Simulation summary

the ligand-exchange pathway from SiHCl(CH3)2 + AlH3 to SiH2ClCH3 + AlH2(CH3) in the gas phase was studied in ωB97X-D3(BJ), where its Si-H distance (new bond in the first product) equals 1.48 Å, its Si-H Mayer bond order (new bond in the first product) equals 0.95, its Hirshfeld charge on the Si in the first product equals 0.35 e, its Al-C distance (new bond in the second product) equals 1.95 Å, its Al-C Mayer bond order (new bond in the second product) equals 1.07 and its Hirshfeld charge on the Al in the second product equals 0.52 e.
the third transition state in the aqueous cleavage of the Si-H bond of SiH(NH2)2-H (a cluster model of hydrogen-rich nitride or polysilazane) by HF (3 further explicit waters, etchant at 1 mol/L, associative path; at this point: Si-H breaks and H transfer) was studied in B3LYP-D4/C-PCM, where its Si-H distance (bond to the leaving group) equals 2.533 Å and its magnitude of the imaginary frequency equals 393 cm-1.
the second transition state in the aqueous cleavage of the Si-H bond of Si-H on the dimer of a nine-atom cage cut from Si(100) and capped with H (a cluster model of silicon) by water (helped by NH3) (3 further explicit waters, etchant at 1 mol/L, associative path; at this point: Si-H breaks and 2 H transfers) was studied in B3LYP-D4/C-PCM, where its Si-H distance (bond to the leaving group) equals 2.306 Å and its magnitude of the imaginary frequency equals 772 cm-1.
the second transition state in the aqueous cleavage of the Si-H bond of Si(GeH3)3-H (a cluster model of SiGe) by water (helped by NH3) (3 further explicit waters, etchant at 1 mol/L, associative path; at this point: Si-H breaks and H transfer) was studied in B3LYP-D4/C-PCM, where its Si-H distance (bond to the leaving group) equals 1.943 Å and its magnitude of the imaginary frequency equals 1143 cm-1.
the transition state for the gas-phase ligand-exchange reaction SiH2I2 + SiCl4 → SiHClI2 + SiHCl3 (singlet PES) was studied in ωB97X-D3(BJ), where its Si-H distance (breaking bond) equals 1.71 Å, its Si-H Mayer bond order (breaking bond) equals 0.39, its Si-Cl distance (breaking bond) equals 2.28 Å, its Si-Cl Mayer bond order (breaking bond) equals 0.68, its Si-Cl distance (forming bond) equals 2.23 Å and its Si-Cl Mayer bond order (forming bond) equals 0.74.
Within B3LYP-D4/C-PCM, the second transition state in the aqueous cleavage of the Si-H bond of Si-H on the dimer of a nine-atom cage cut from Si(100) and capped with H (a cluster model of silicon) by HF2⁻ with NH4⁺ (3 further explicit waters, etchant at 1 mol/L, its parts already together, associative path; at this point: Si-H breaks and H transfer) is found to have a Si-H distance (bond to the leaving group) of 1.827 Å and a magnitude of the imaginary frequency of 363 cm-1.
the intermediate in the aqueous oxidation of the Si-H bond of Si(OSiH3)2(SiH3)-H (a cluster model of silicon's native oxide) by H2O2 with F⁻ (3 further explicit waters, etchant at 1 mol/L, its parts already together, multistep oxidation; at this point: adduct) was studied in B3LYP-D4/C-PCM, where its Si-H distance (bond to the leaving group) equals 1.484 Å.
the first transition state in the aqueous oxidation of the Si-H bond of Si-H on the dimer of a nine-atom cage cut from Si(100) and capped with H (a cluster model of silicon) by H2O2 with F⁻ (3 further explicit waters, etchant at 1 mol/L, its parts already together, multistep oxidation; at this point: Si-O forms and 2 H transfers) was studied in B3LYP-D4/C-PCM, where its Si-H distance (bond to the leaving group) equals 1.487 Å, its magnitude of the imaginary frequency equals 162 cm-1, its Si-O distance (forming bond) equals 2.364 Å and its angle between the forming bond and the bond to the leaving group equals 73 degrees.